{"formula": "Cs4RbKAs2", "sg": "P-6m2", "xc": "PBEsol", "average volume per atom [Å³/atom]": 43.5}
{"formula": "Sn2Te3", "sg": "R-3m", "case": "+3.6% (0001) biaxial strain", "xc": "rev-vdW-DF2", "average volume per atom [Å³/atom]": 32.1}
{"formula": "La2NiPdZn", "sg": "Imm2", "xc": "PBEsol", "average volume per atom [Å³/atom]": 20.9}
{"formula": "ordered TiSi0.5Ge0.5", "sg": "C2/m", "case": "-1% (100) biaxial strain", "xc": "PBEsol", "average volume per atom [Å³/atom]": 14.8}